B2 C1 Ir2 La1 in I4/mmm, (100) surface plane, film thickness 5.8 Å; r2SCAN; density of states within about 0.2 eV of the Fermi level: 0.373 states/eV per atom
HfNi2Te3 in C2/m, (110) surface, 11.2 Å film; r2SCAN+rVV10; density of states within about 0.2 eV of the Fermi level: 0.549 states/eV per atom
Nb2WTiC4 in R3m, (11-20) surface, 7.7 Å film; HSE06; density of states within about 0.2 eV of the Fermi level: 0.303 states/eV per atom
BaSr3Zn2 in P4mm; HISS; density of states within about 0.2 eV of the Fermi level: 0.725 states/eV per atom
In1 Mg2 N1 in R-3m, (11-20) surface plane, film thickness 8.0 Å; PBEsol (remark: doubtful); density of states within about 0.2 eV of the Fermi level: 0.203 states/eV per atom
Al1 Co1 Mn2 in P4mm, (110) surface plane, film thickness 8.0 Å; PBEsol (remark: doubtful); density of states within about 0.2 eV of the Fermi level: 0.686 states/eV per atom; spin polarisation near the Fermi level: 16.66 %; largest spin moment on one atom: 2.725 μB
La2 Sn2 Sr1 in P4/mbm; AM05; density of states within about 0.2 eV of the Fermi level: 0.800 states/eV per atom
Co1 Mo1 Ni2 Si5 in I-4m2, (100) surface plane, film thickness 7.5 Å; LDA; density of states within about 0.2 eV of the Fermi level: 0.559 states/eV per atom
Pd6 Sc1 Sn2 in P-62m, (10-10) surface plane, film thickness 6.5 Å; r2SCAN+SOC (remark: doubtful); density of states within about 0.2 eV of the Fermi level: 0.342 states/eV per atom
TiCoP in Pnma, (010) surface, 3.5 Å film; HSEsol; density of states within about 0.2 eV of the Fermi level: 0.618 states/eV per atom
Ba2 Bi2 Sn1 in Immm, (001) surface plane, film thickness 15.3 Å; PBEsol; density of states within about 0.2 eV of the Fermi level: 0.600 states/eV per atom
Ag1 Al1 Sc1 Zn1 in F-43m, (110) surface plane, film thickness 6.8 Å; LDA; density of states within about 0.2 eV of the Fermi level: 0.653 states/eV per atom
S2 V3 in I4/mmm; HSE06+D3(BJ); density of states within about 0.2 eV of the Fermi level: 0.522 states/eV per atom
Ag1 Au2 Ge1 Sr1, (010) surface slab, approximately 9 Å in thickness, {100}-oriented in the parent tetragonal frame, lead in place of the outermost germanium; r2SCAN; density of states within about 0.2 eV of the Fermi level: 0.504 states/eV per atom
B1 Pt2 Rh4 Sc2 in I4/mmm, (101) surface plane, film thickness 18.4 Å; PBEsol; density of states within about 0.2 eV of the Fermi level: 0.877 states/eV per atom
SrCuO2 in Cmcm, (100) surface, 5.4 Å film; PBEsol; density of states within about 0.2 eV of the Fermi level: 0.317 states/eV per atom
D019 MoIr3, (0001) surface plane, film thickness 4.4 Å; mBEEF; density of states within about 0.2 eV of the Fermi level: 1.090 states/eV per atom
Au2 Mg1 Y1 in P6_3/mmc, (10-10) surface plane, film thickness 4.0 Å; HSE06; density of states within about 0.2 eV of the Fermi level: 0.574 states/eV per atom
As2 Co2 Ni3, (010) surface slab, approximately 11 Å thick, indexed in the ordered unit cell, with Mn on the outermost Co sites; r2SCAN; density of states within about 0.2 eV of the Fermi level: 0.592 states/eV per atom; spin polarisation near the Fermi level: -8.57 %; largest spin moment on one atom: 3.995 μB
ScZrN2 in R-3m; WC; density of states within about 0.2 eV of the Fermi level: 0.246 states/eV per atom; mean Fermi velocity: 8.080 10⁵ m/s
Co4 Ir3 in P-1, (010) surface plane, film thickness 10.4 Å; PBEsol; density of states within about 0.2 eV of the Fermi level: 1.438 states/eV per atom; spin polarisation near the Fermi level: -17.40 %; largest spin moment on one atom: 1.625 μB
Hg1 Sb2 in I4_1/amd, (110) surface plane, film thickness 10.3 Å; rMS-RPBEl (remark: doubtful); density of states within about 0.2 eV of the Fermi level: 0.417 states/eV per atom
VWAl in P3m1, (11-20) surface, 4.3 Å film; PBEsol; density of states within about 0.2 eV of the Fermi level: 1.154 states/eV per atom
Heusler ScNi2Ga; HSE12s; density of states within about 0.2 eV of the Fermi level: 0.438 states/eV per atom; mean Fermi velocity: 6.626 10⁵ m/s